formula; case; method; remark; d(Si–Si) at the TS (bond formed) [Å]; d(H–Si) at the TS (bond formed) [Å]; d(Si–H) at the TS (bond cleaved) [Å]; lower bound on the TS imaginary frequency [cm^-1]
clean Si(001)-(2×1) surface with rebonded SB step edges; reaction Si2H6(g) → Si2H5* + H* (dissociative adsorption) at two neighbouring rebonded atoms at a step's foot (bare Si and bare Si), 4.73 nm² slab cell; r²SCAN+rVV10; the steps were kept buckled, though a level form with spins is lower in some methods; 3.08; 1.75; 1.67; 87
clean Si(001)-2×1 with a single C atom at the nearest non-bonded equivalent surface site; reaction SiH2Cl2(g) → SiHCl2* + H* (dissociative adsorption) at the two atoms of one dimer (bare Si and bare Si), 2.36 nm² slab cell; r²SCAN+rVV10; -; 2.91; 1.67; 1.61; 74